Simulation summary

Cd4Hg3S6Se (No. 160), pressurized to 2 GPa / r²SCAN / lattice constant a: 4.153 Å / lattice constant c: 71.17 Å / density: 6.198 g/cm³ / mean distance to the nearest neighbour: 2.533 Å / shortest distance from Cd to its first shell of neighbours: 2.521 Å / longest distance from Cd to its first shell of neighbours: 2.530 Å
ordered Mg0.25Zn0.75O (No. 215), pressurized to 2 GPa / r²SCAN / lattice constant a: 4.539 Å / density: 5.052 g/cm³ / mean distance to the nearest neighbour: 1.958 Å / shortest distance from O to its first shell of neighbours: 1.951 Å / longest distance from O to its first shell of neighbours: 1.970 Å / change in volume: -1.324 %
RbLaIn2Cl6 (No. 146) / r²SCAN / lattice constant a: 8.060 Å / lattice constant c: 19.20 Å / density: 3.075 g/cm³ / mean distance to the nearest neighbour: 2.903 Å / shortest distance from La to its first shell of neighbours: 2.781 Å / longest distance from La to its first shell of neighbours: 2.829 Å
ordered Rb0.75K0.25H (No. 65) / r²SCAN / lattice constant a: 8.380 Å / lattice constant b: 11.84 Å / lattice constant c: 4.185 Å / density: 2.395 g/cm³ / mean distance to the nearest neighbour: 2.936 Å / mean distance from Rb to its 6 nearest neighbours: 2.978 Å
CaMgS2 (P4/mmm) / HSE / lattice constant a: 3.873 Å / lattice constant c: 5.475 Å / density: 2.598 g/cm³ / mean distance to the nearest neighbour: 2.737 Å / shortest distance from S to its first shell of neighbours: 2.737 Å / longest distance from S to its first shell of neighbours: 2.739 Å
CdI2-type VI2, +1.5% uniaxial deformation along [1-100] / HSE06+D3 / lattice constant a: 4.145 Å / lattice constant c: 6.842 Å / density: 5.018 g/cm³ / mean distance to the nearest neighbour: 2.853 Å / shortest distance from V to its first shell of neighbours: 2.853 Å / longest distance from V to its first shell of neighbours: 2.868 Å [lab value: unstrained VI2 (CdI2 type, P-3m1): a = 4.06, c = 6.75 Å (298 K); unstrained VI2 (P-3m1): density = 5.26 g/cm³]
BiNbO4 (No. 15) / HSE / lattice constant a: 7.140 Å / lattice constant b: 11.24 Å / lattice constant c: 5.080 Å / density: 7.745 g/cm³ / mean distance to the nearest neighbour: 1.966 Å / β of the conventional cell: 129.7 ° [lab value: BiNbO4 (phase not stated): density = 7.297 g/cm³ (from XRD lattice parameters)]
NiIr7 (No. 225) / r²SCAN / lattice constant a: 7.633 Å / density: 20.97 g/cm³ / mean distance to the nearest neighbour: 2.699 Å
Pt5Sn (No. 12) / r²SCAN / lattice constant a: 4.866 Å / lattice constant b: 8.641 Å / lattice constant c: 4.811 Å / density: 18.95 g/cm³ / mean distance to the nearest neighbour: 2.801 Å / β of the conventional cell: 108.6 °
Sc4Se3SCl4 (Fmm2), +2% biaxial strain in the (001) plane / r2SCAN+D3(BJ) / lattice constant a: 7.591 Å / lattice constant b: 10.78 Å / lattice constant c: 14.60 Å / density: 3.283 g/cm³ / mean distance to the nearest neighbour: 2.567 Å / shortest distance from S to its first shell of neighbours: 2.593 Å
Li2MgGeTe4 (No. 82), -1% equibiaxial strain in (001) / r²SCAN / lattice constant a: 6.398 Å / lattice constant c: 12.22 Å / density: 4.123 g/cm³ / mean distance to the nearest neighbour: 2.666 Å / shortest distance from Te to its first shell of neighbours: 2.599 Å / longest distance from Te to its first shell of neighbours: 2.825 Å
ordered Mg0.75Zn0.25O (No. 12), -0.8% equibiaxial strain in (010) / r²SCAN / lattice constant a: 9.804 Å / lattice constant b: 2.996 Å / lattice constant c: 5.121 Å / density: 4.536 g/cm³ / mean distance to the nearest neighbour: 2.084 Å / shortest distance from O to its first shell of neighbours: 2.077 Å
LiZrSe2 (P-3m1), -1.5% uniaxial strain along [0001] / r²SCAN / lattice constant a: 3.753 Å / lattice constant c: 6.567 Å / density: 5.310 g/cm³ / mean distance to the nearest neighbour: 2.713 Å / shortest distance from Li to its first shell of neighbours: 2.708 Å / longest distance from Li to its first shell of neighbours: 2.708 Å
CaAl2Te4 (Cccm) / r²SCAN / lattice constant a: 6.756 Å / lattice constant b: 11.55 Å / lattice constant c: 11.56 Å / density: 4.451 g/cm³ / mean distance to the nearest neighbour: 2.738 Å / mean distance from Al to its 4 nearest neighbours: 2.635 Å
ordered Al0.5Ga0.5SbO4 (No. 3) / r²SCAN / lattice constant a: 4.502 Å / lattice constant b: 5.505 Å / lattice constant c: 4.978 Å / density: 6.303 g/cm³ / mean distance to the nearest neighbour: 1.932 Å / β of the conventional cell: 90.23 °
CuBSe2 (No. 12) / r²SCAN / lattice constant a: 10.10 Å / lattice constant b: 7.262 Å / lattice constant c: 4.067 Å / density: 5.196 g/cm³ / mean distance to the nearest neighbour: 2.056 Å / β of the conventional cell: 95.25 °
IrCo3Si4 (No. 146) / r²SCAN / lattice constant a: 6.343 Å / lattice constant c: 7.800 Å / density: 8.823 g/cm³ / mean distance to the nearest neighbour: 2.324 Å
Ir5Ni (P4/mmm), -1% biaxial strain in the (110) plane / r²SCAN / lattice constant a: 2.707 Å / lattice constant c: 11.02 Å / density: 20.98 g/cm³ / mean distance to the nearest neighbour: 2.616 Å / shortest distance from Ni to its first shell of neighbours: 2.550 Å / longest distance from Ni to its first shell of neighbours: 2.707 Å
ordered Sc0.5Al0.5N (No. 160), +3% equibiaxial strain in (0001) / r²SCAN / lattice constant a: 3.356 Å / lattice constant c: 15.98 Å / density: 3.194 g/cm³ / mean distance to the nearest neighbour: 1.966 Å / shortest distance from N to its first shell of neighbours: 1.887 Å / longest distance from N to its first shell of neighbours: 2.136 Å
VAu (No. 129) / r²SCAN / lattice constant a: 3.195 Å / lattice constant c: 6.069 Å / density: 13.29 g/cm³ / mean distance to the nearest neighbour: 2.669 Å / shortest distance from V to its first shell of neighbours: 2.631 Å / longest distance from V to its first shell of neighbours: 2.841 Å
InGeSb (No. 156) / r²SCAN / lattice constant a: 4.085 Å / lattice constant c: 5.400 Å / density: 6.579 g/cm³ / mean distance to the nearest neighbour: 2.842 Å / mean distance from Ge to its 6 nearest neighbours: 2.876 Å
Ni2CuAgC8N8 (No. 38) / r2SCAN+D3(BJ) (remark: doubtful: two programs disagree under rVV10) / lattice constant a: 6.113 Å / mean distance from Cu to its 4 nearest neighbours: 1.982 Å
stannite Cu2ZnGeSe4 (I-42m) / r²SCAN / lattice constant a: 5.579 Å / lattice constant c: 11.19 Å / density: 5.541 g/cm³ / mean distance to the nearest neighbour: 2.405 Å / shortest distance from Se to its first shell of neighbours: 2.392 Å / longest distance from Se to its first shell of neighbours: 2.477 Å [lab value: a = 5.62, c = 11.06 Å (stannite), density = 5.5 g/cm³ (tetragonal stannite, observed)]
ordered Si0.5Sn0.5 (No. 166), +1% uniaxial deformation along [0001] / r²SCAN / lattice constant a: 4.197 Å / lattice constant c: 21.41 Å / density: 4.478 g/cm³ / mean distance to the nearest neighbour: 2.560 Å / shortest distance from Si to its first shell of neighbours: 2.514 Å / longest distance from Si to its first shell of neighbours: 2.606 Å